DFT results

formula; symmetry; case; theory; remark; result
Nb2B3(001) surface; Cmcm; t_film = 6.2 Å; PET-OMat-S (machine-learned potential); -; surface energy 3.09 J/m2
CoGeTe; Pbca; (001) surface, 5.5 Å film; r²SCAN; -; surface energy 0.75 J/m2
SnTiZrS6; -; 2D form; r²SCAN; -; "computed widest gap near the Fermi level 0.852 eV; computed gap between filled and empty levels 0.852 eV"
Al2MnCr(110) surface; P4mm; t_film = 4.1 Å; PBEsol+SOC; doubtful: it includes the strain energy of another functional's geometry; surface energy 2.52 J/m2
W3VS4Te4; P3m1; Se substituting for Te (site 2 of 4), 1 in 16; rVV10; -; "density of states within about 0.4 eV of the Fermi level 0.240 states/eV per atom; spin polarisation near the Fermi level -14.90 %; net spin moment of the cell 3.705 μB; largest spin moment on one atom 0.802 μB"
RuBaP(101) surface; P4/nmm; t_film = 7.4 Å; r²SCAN; -; surface energy 0.94 J/m2
BaHBr2; P2/m; neutral O interstitial, 32-atom cell, from the pure elements; GGA-PBEsol; -; formation energy -2.83 eV
AlAgTe2; I-42d; Pb substitutional on Ag, 1/8 substitution; LDA; doubtful: it includes the strain energy of another functional's geometry; substitution energy 1.73 eV
Cu3YP2(11-20) surface; P-3m1; t_film = 3.9 Å; HSE06+BSE; -; "binding energy of the lowest direct exciton 0.465 eV; energy of the lowest bright exciton 0.945 eV"
NbWMoCu; F-43m; Co substituting for Cu, 1 in 8; r²SCAN; doubtful: the moment doesn't fit the electron count, so bands are partly filled on this k-mesh; computed gap between filled and empty levels 0.000 eV
Ta3Sn; Pm-3n; Cu substituting for Sn, 1 in 8; GGA-PBEsol; -; substitution energy 1.46 eV
Ti6NO; P-31c; neutral B interstitial defect, 64 atoms per supercell; r²SCAN; -; largest shift of a host atom 0.032 Å
AlAgSeS; I212121; -; HSE06; -; computed band gap 2.72 eV
L21 AlCo2Ta; -; Pd substitutional on Ta, 1/8 substitution; HSE06; -; "density of states within about 0.4 eV of the Fermi level 0.223 states/eV per atom; spin polarisation near the Fermi level 34.27 %; net spin moment of the cell 17 μB; largest spin moment on one atom 1.458 μB"
HfScP2(110) surface; I41/amd; t_film = 7.4 Å; LDA; -; density of states within about 0.2 eV of the Fermi level 0.512 states/eV per atom
Ir5Ge7; I4mm; -; HSE06; -; density of states within about 0.4 eV of the Fermi level 0.325 states/eV per atom